First-principles data

ordered Ta0.5Nb0.5O2 [Pmmm]
functional: GGA-PBEsol
DOS within ~0.4 eV of E_F: 0.434 states/eV per atom

wurtzite AlP(10-10), 16.7 Å thick
functional: r²SCAN
E_vac − E_CBM: 3.75 eV

InGa2AlP4 [Cm], (010) surface, 3.9 Å film
functional: r²SCAN
ionization potential (IP): 5.97 eV

LaPd2Ge2 [I4/mmm], Zr replacing La, site fraction 1/5
functional: rev-vdW-DF2
DOS within ~0.4 eV of E_F: 0.528 states/eV per atom

Hf2Si, (101) film, about 10 Å thick
functional: PW91+SOC
vacuum work function: 3.47 eV

CdAl2(100) [Immm], 10.1 Å thick
functional: GGA-PBEsol
surface energy γ: 0.83 J/m2

TlGaPAs [R3m]
functional: HSE
theoretical E_g: 0.33 eV

LaAu(110) [Pm-3m], 15.8 Å thick
functional: GGA-PBEsol
vacuum work function: 2.86 eV